Calculated properties

Hf1 K2 Pd3 Se6 (No. 166) was studied in r²SCAN, where its volume per atom equals 25.8 Å3/atom.
NaB5C (P4mm) was studied in HSE06, where its calculated bandgap energy equals 1.92 eV.
ordered Mg0.5Zn0.5O (No. 59) was studied in r2SCAN+rVV10, where its heat of formation equals -2.31 eV per atom.
Within r²SCAN, Ce1 O16 Th7 (No. 166) is found to have a calculated bandgap energy of 2.21 eV.
Within HSE06, Ba1 Cu2 S4 Ti1 (No. 14) is found to have a calculated direct band gap of 2.45 eV and a calculated energy gap including spin-orbit interaction of 2.43 eV.
Ba2 Cu1 O3 Sc1 Te1(001) surface (No. 129) was studied in r2SCAN+D3, where its semi-local DFT ionization potential (IP) equals 1.97 eV and its electron affinity (semilocal DFT) equals 0.51 eV.
La4 O12 Si3 (No. 220) was studied in r²SCAN, where its B_0 equals 65 GPa.
Br1 I2 Li3 (No. 36) was studied in HSEsol, where its volume per atom equals 29.1 Å3/atom.
BaLuAuSe3 (Cmcm) was studied in r²SCAN, where its heat of formation equals -1.68 eV per atom.
As2 Ca3 Cd1 Se2 Zn1 (No. 160) was studied in r2SCAN+rVV10, where its crystallographic density D_x equals 4.68 g cm⁻³, its energy above the lowest-energy combination of other phases equals 23 meV/atom and its energy of cohesion equals 3.80 eV per atom.
KYGeS3 (Pnma) was studied in r2SCAN+rVV10, where its magnetic moment equals 0.00 Bohr magnetons per atom.
Ac1 As1 S1 (No. 12) was studied in r²SCAN (remark: another defect is cheaper), where its energy cost of the most favourable interchange of two atoms of different species equals 4.98 eV.
ordered Hf0.5Ti0.5O2 (No. 141) was studied in r²SCAN, where its calculated bandgap energy equals 4.09 eV. In experiments on Hf0.5Ti0.5O2 (orthorhombic, Pbcn), the optical gap is 3.42 eV (film, annealed, indirect allowed transition, XPS Hf:Ti 0.38:0.62, optical absorption).
Within r2SCAN+rVV10, Ba4 S1 Sb2 (No. 122) is found to have a volume per atom of 38.1 Å3/atom.
MnRuTe4 (P2/m) was studied in r²SCAN, where its magnetic moment equals 0.00 Bohr magnetons per atom.
Within r2SCAN+rVV10, Mg1 S6 Si2 Sr1 (No. 140) is found to have a shear modulus of 21 GPa and a tensile modulus of 53 GPa.
Within r2SCANh, Ag7 Al16 Cu8 In1 S32 (No. 8) is found to have a heat of formation of -0.92 eV per atom.
Within G0W0 from r2SCAN (with r2SCAN's spin-orbit coupling added), Si2OTeF4 (Cmcm) is found to have a calculated E_g^dir (G0W0+SOC) of 6.34 eV and a calculated minimum direct gap minus fundamental gap from G0W0 with spin-orbit coupling of 0.00 eV.
Al1 Li7 Nb2 O10(-111) surface (No. 1) was studied in r²SCAN, where its γ_surf equals 0.98 J/m².
B16 Cu15 Ir1 S16 Se16 (No. 1) was studied in r2SCANh, where its magnetic moment equals 0.00 Bohr magnetons per atom.
A neutral In vacancy in Ag8 In3 (No. 12) (In-rich limit) was studied in r²SCAN, where its ΔE_f equals 0.86 eV.
Cs1 O8 P2 Ta1 (No. 147) was studied in r2SCAN+rVV10, where its magnetic moment equals 0.00 Bohr magnetons per atom.
N1 Ni2 W3 (No. 213) was studied in r²SCAN, where its heat of formation equals -0.19 eV per atom.
Within r2SCAN+U, CsCuMoO4 (I-4) is found to have a B_0 of 25 GPa.